DFT results

When Zr at the Zn position in Zn₂SiO₄ phase II (substituted fraction x = 1/8) is calculated with r2SCAN+rVV10, the substitution energy is -1.24 eV.

When PtFe₃ (space group I4/mmm) is calculated with DFT-PBEsol, the a-axis lattice constant is 3.659 Å, the c-axis length is 14.84 Å, the ρ_calc is 12.12 g/cm³, the average nearest-neighbor distance is 2.586 Å and the min. internuclear distance is 2.584 Å. Experiment gives PtFe3 (I4/mmm) a = 5.73, c = 6.34 Å (tetragonal).

We ran SevenNet-l3i5 (machine-learned potential) on NpSb2 (space group Cmce) and found that its formation enthalpy is -0.22 eV/atom.

When neutral F in an interstitial position in Sn₆GeSi₅ (space group Pm) (24-atom supercell, referenced to the pure elements) is calculated with SevenNet-0 (machine-learned potential), the defect formation energy is -2.21 eV.